Computed values

Calculations on the (11-20) surface of As2CaGa2 (R-3m, No. 166) (d_slab = 6.1 Å) with HSE06 (remark: doubtful: the step to a band edge, which was taken from another method's bands, may not hold here) yield a calculated band gap of 0.00 eV. With GGA-PBE, we obtain for a sheet of CdSnCl4 a calculated band gap of 3.05 eV. Calculations on antiperovskite Ca3OPb with PBE+D3(BJ) yield a calculated band gap of 0.00 eV. With GGA-PBEsol, we obtain for the (001) surface of Ru2Si (Pnma, No. 62) (d_slab = 11.1 Å) a calculated band gap of 0.00 eV.